First-principles data

Calculations on non-crystalline Ge0.33Se0.2S0.47 with r²SCAN with HSE06's shift (remark: a learned potential made the glass; this method failed a lab check: Tauc gap, between like materials) yield a calculated optical band gap (Tauc) of 2.090 eV.